Simulation summary

[r²SCAN] Ag6S2Se (I4/mmm): formation energy = -0.08 eV/atom
[r²SCAN] YNaS₂ (No. 10): formation energy = -2.10 eV/atom